DFT results

K2Mn(SO4)2·2H2O (space group P-1) | r2SCAN+D4 | lattice constant a: 6.501 Å | b-axis lattice constant: 7.243 Å | c lattice constant: 10.643 Å | lattice angle α: 72.69 degrees | beta: 74.16 degrees | interaxial angle gamma: 70.17 degrees